Computed values

Within RPBE//rev-vdW-DF2, the reaction CH3C(O)CHCCHC* + O* → CH2C(O)CHCCHC* + OH* on Ru(0001) (remark: not checked against measurements) is found to have a reaction energy E<sub>rxn</sub>, non-interacting separate adsorbates of 0.57 eV.

the decomposition of surface-bound MoOBr to surface-bound MoO and bromine adatom on Mo(110) was studied in r2SCAN+rVV10//rev-vdW-DF2 (remark: this method puts whole depositions too far uphill), where its reaction energy E<sub>rxn</sub>, non-interacting separate adsorbates equals 0.09 eV.